First-principles data

hexagonal ErAuIn intermetallic (No. 189) by r²SCAN => absorption cross section per particle volume (C_abs/V) for a small sphere immersed in water, 400 to 700 nm 15 μm²/μm³, absorption cross section per particle volume (C_abs/V) for a small sphere immersed in water, 700 to 1350 nm 3.4 μm²/μm³
orthorhombic Tl4TeSe2 (No. 63) by r²SCAN+rVV10 => DOS(EF) (with SOC) 0.11 per eV per atom